Calculated properties

According to r2SCAN+rVV10 and r2SCAN, orthorhombic AgTaO(SeO3)2 (Cmcm, #63) has a strongest infrared line of 483 cm-1, a strongest infrared line's intensity of 3637 km/mol, a total infrared intensity of 12516 km/mol and a highest polar longitudinal frequency of 883 cm-1. At the HSE06+SOC level, electrons in LaVO4 (P4/nbm) shows a highest power factor over relaxation time (300 K) of 6.7 ×10¹⁰ W/(m K² s), a highest power factor over relaxation time (600 K) of 20 ×10¹⁰ W/(m K² s) and a highest power factor over relaxation time (900 K) of 31 ×10¹⁰ W/(m K² s). At the PBEsol+SOC level, hexagonal Sc3NiPt2In3 (P-62m, #189) shows a plasma energy of 3.5 eV, a root mean square Fermi speed of 0.35 ×10⁶ m/s, a states of both spins at Fermi level of 0.73 per eV per atom, an electron phonon coupling lambda of 0.49, a transport electron phonon coupling of 0.53 and a phonon energy below which half of the transport coupling lies of 12 meV. According to r2SCAN meta-GGA, C40 TaSi2 (evaluated at temperature T = 300 K) has a frequency below which heat is carried (50%) of 72 cm-1 and a frequency below which heat is carried (90%) of 134 cm-1. According to r2SCAN+U, trigonal BaMgVF6 (P-31c, #163) has a mean phonon frequency (Ba) of 96 cm-1, a mean phonon frequency (Mg) of 349 cm-1, a mean phonon frequency (V) of 262 cm-1 and a mean phonon frequency (F) of 272 cm-1. According to r2SCAN meta-GGA, monoclinic Bi2Ti2O7 (C2/m, #12) has a strongest Raman line of 66 cm-1, a strongest Raman line percent of area of 22, a strongest Raman line efficiency of 700 ×10⁻⁹ per cm per sr, a total Raman efficiency of 3200 ×10⁻⁹ per cm per sr and a mean electronic permittivity of 5.04. According to r2SCAN meta-GGA, triclinic Bi4Ta2O11 (P-1, #2) (remark: without LO-TO splitting) has a top optical phonon of 903 cm⁻¹. At the r2SCAN+rVV10 level, monoclinic GeBr2F10 (P21/c, #14) shows a vibrational free energy (50 K) of 54 meV/atom, a vibrational free energy (100 K) of 50 meV/atom, a vibrational free energy (200 K) of 36 meV/atom, a vibrational free energy (298 K) of 12 meV/atom, a vibrational free energy (600 K) of -97 meV/atom and a vibrational free energy (1000 K) of -299 meV/atom.